K3BaSe2Cl in P4/mmm, tetragonal by PBEsol => V/N 37.9 Å³/atom
ordered W0.5Mo0.5 in Pmm2, orthorhombic by PBEsol => unit-cell parameter a 4.444 Å, cell parameter along the b axis 4.446 Å, unit-cell parameter c 6.280 Å, crystal density 14.98 g cm⁻³, average nearest-neighbor distance ⟨d_NN⟩ 2.719 Å, distance from tungsten to the closest atom in its first coordination shell 2.718 Å
EuZn3 in Fm-3m, cubic by PET-OMat-S (machine-learned potential) => min. optical phonon freq. at Γ (imag. as negative) 89.98 cm⁻¹
Ge5Si in P-3m1, trigonal, (0001)-plane biaxial strain: -3%, cell clamped out of plane by r²SCANh => theoretical smallest valence-to-conduction band gap at the same k-point 1.112 eV
BiSc2InN4 in P4/mmm, tetragonal, +2% (001) biaxial strain by PBEsol => unit-cell parameter a 4.770 Å, unit-cell parameter c 4.660 Å, crystal density 7.357 g cm⁻³, average nearest-neighbor distance ⟨d_NN⟩ 2.330 Å, distance from scandium to the closest atom in its first coordination shell 2.330 Å, largest Sc–ligand distance in the first coordination shell 2.385 Å
TiNb2N3 in P4/mmm by r2SCAN => V/N 10.6 Å³/atom
GeBiSbTe4, 2D slab, -1.5% uniaxial strain along the shortest lattice vector by HSE06@PBE (remark: doubtful) => conduction band minimum below the vacuum level 3.86 eV
rutile nickel fluoride by r2SCAN => unit-cell parameter a 4.644 Å, unit-cell parameter c 3.063 Å, crystal density 4.861 g cm⁻³, average nearest-neighbor distance ⟨d_NN⟩ 1.989 Å; vs expt.: a = 4.65, c = 3.083 Å (rutile), density 4.7 g/cm³ (298 K)